DFT results

Ti4InSnN2 (space group P-6m2) / r2SCAN meta-GGA / B_0: 151 GPa
Ag2 Cd1 Ge1 Se3 Te1 (space group Cm) / r2SCAN with spin–orbit coupling / hole-band spin splitting: 21 meV / valence-band spin-splitting coefficient α: 1.5 eV Å / spin-splitting energy ΔE (CB): 20 meV / coefficient α of the linear-in-k spin splitting in the conduction band: 1.5 eV Å
Ni1 P1 Y1 (space group P-6m2) / r2SCAN meta-GGA / bare intraband plasma frequency ħω_p: 4.15 eV / minimum unscreened ħω_p over polarizations: 3.67 eV / ħω of the lowest plasmon: 16.97 eV / plasmonic FOM (−Re ε/Im ε) at 633 nm: 0.27 / α_s (opaque sample): 52 % / daylight transmittance of a 10 nm film: 46 %
Au1 C1 Ge1 Sc4 (space group Cmcm) / r2SCAN meta-GGA / electric field gradient (EFG) V_zz at germanium nuclei: -2.65 ×10²¹ V/m² / germanium electric field gradient (EFG) asymmetry parameter: 0.30 / absolute value of eQV_zz/h at the germanium nucleus: 12.6 MHz / highest Ge NQR frequency: 2.08 MHz / electric field gradient (EFG) V_zz at carbon nuclei: 0.49 ×10²¹ V/m² / carbon electric field gradient (EFG) asymmetry parameter: 0.08
Ag2 Cl8 Sr1 Zr1 (space group P-1) / r2SCAN+rVV10 / average Ag Bader charge: 0.61 e / average Sr Bader charge: 1.65 e / average Zr Bader charge: 2.45 e / average Cl Bader charge: -0.66 e
La2Co (space group R-3m) / r2SCAN meta-GGA / number of electrons in occupied 5d states per La atom: 2.3 / centroid of the occupied La 5d PDOS (E_F = 0): -1.57 eV / number of electrons in occupied 4f states per La atom: 0.2 / centroid of the occupied La 4f PDOS (E_F = 0): -1.35 eV / number of electrons in occupied 3d states per Co atom: 8.0 / centroid of the occupied Co 3d PDOS (E_F = 0): -1.57 eV
Ba1 Bi1 F1 Mg1 (space group P4/nmm) / r2SCAN+rVV10 / modulus of rigidity: 25.5 GPa / tensile modulus: 63.5 GPa / Poisson's ratio ν: 0.25 / mass density: 6.12 g cm⁻³ / bulk modulus: 40.6 GPa / universal elastic anisotropy (A_U): 0.80
Sr2CaPd4Sb3 (space group P-4m2) / r2SCAN meta-GGA / number of electrons in occupied 4d states per Pd atom: 9.5 / centroid of the occupied Pd 4d PDOS (E_F = 0): -3.14 eV / number of electrons in occupied 5s states per Sb atom: 1.7 / centroid of the occupied Sb 5s PDOS (E_F = 0): -9.79 eV / number of electrons in occupied 5p states per Sb atom: 4.0 / centroid of the occupied Sb 5p PDOS (E_F = 0): -3.07 eV
Y2TaPd9 (space group P4/mmm) / r2SCAN meta-GGA / modulus of rigidity: 76.6 GPa / tensile modulus: 198 GPa / Poisson's ratio ν: 0.29 / mass density: 11.1 g cm⁻³ / bulk modulus: 160 GPa / universal elastic anisotropy (A_U): 0.17
TiTaSe (space group P4/nmm) / r2SCAN+rVV10 / plasma energy ħω_p: 3.68 eV / rms electron group velocity at E_F: 4.14 ×10⁵ m/s / resistivity–mean free path product (ρλ): 17.7 ×10⁻¹⁶ Ω m² / smallest principal plasma frequency: 1.14 eV / maximum plasma frequency: 4.43 eV / electrical resistivity times electron mean free path (ρ·λ) for transport along the best axis: 12.4 ×10⁻¹⁶ Ω m²
La1 O6 Te1 Ti1 (space group P-31c) / HSE06 hybrid DFT / largest sphere-integrated Ti moment magnitude: 0.17 Bohr magnetons / largest sphere-integrated Te moment magnitude: 0.12 Bohr magnetons
Al6 Au12 Mn1 (space group R-3) / r2SCAN meta-GGA / magnetic moment per atom: 0.24 μB per atom
Ag1 F6 Na1 Si1 (space group P312) / r2SCAN shifted to the HSE06 gap / n_∞: 1.41 / electronic dielectric constant: 1.99 / optical constant n at 589 nm: 1.42 / Δn (long-wavelength limit): 0.010 / birefringence at a wavelength of 589 nm: 0.010 / reciprocal dispersive power: 91
As1 S5 Y6 (space group C2/m) / r2SCAN meta-GGA / ρλ figure of merit along the worst transport axis: 13.8 ×10⁻¹⁶ Ω m²
Cd1 Na1 O4 V1 (space group Cmcm) / r2SCAN meta-GGA / energy above hull (E_hull): 63 meV per atom / cohesive energy E_c: 4.73 eV/atom / mass density: 4.37 g cm⁻³
Sr3CrSbO7 (space group I4mm) / r2SCAN+U / maximum spin moment within an atomic sphere: 2.36 Bohr magnetons
Ba1 F6 Pu1 (space group R-3m) / r2SCAN+U / magnetisation μ_0M: 0.22 T
Ca1 O6 Sr2 W1 (space group Pmmn) / r2SCAN meta-GGA / mass density: 5.77 g cm⁻³
Ca4FeSn8 (space group Pmm2) / r2SCAN meta-GGA / atomic volume: 26.6 A^3/atom
Mg1 Y4 Zn3 (space group Pmmm) / r2SCAN meta-GGA / B_0: 58 GPa
S6 Sr1 Ta2 (space group C2/m) / r2SCAN+rVV10 / NN Ta–S separation: 2.26 Å / NN Sr–S separation: 2.93 Å
alpha-Li3VF6 / r2SCAN+U shifted to the HSE06 gap / n_∞: 1.46 / electronic dielectric constant: 2.13 / optical constant n at 589 nm: 1.47 / Δn (long-wavelength limit): 0.027 / birefringence at a wavelength of 589 nm: 0.028 / reciprocal dispersive power: 79
Cd1 O6 Te1 Th1 (space group P-31c) / r2SCAN with spin–orbit coupling / hole-band spin splitting: 0.00 meV / valence-band spin-splitting coefficient α: 0.00 eV Å / spin-splitting energy ΔE (CB): 0.00 meV / coefficient α of the linear-in-k spin splitting in the conduction band: 0.00 eV Å
Cl2 Rh2 S1 Se1 (space group Cm) / r2SCAN+rVV10 shifted to the HSE06 gap / calculated onset energy in excess of the band gap E_g: 0.26 eV / photon energy hν at the 10 per micron onset of direct absorption: 2.67 eV / direct optical absorption coefficient α at λ = 589 nm: 0.37 per μm / ideal PCE at 0.5 μm absorber thickness (direct transitions only): 17.0 %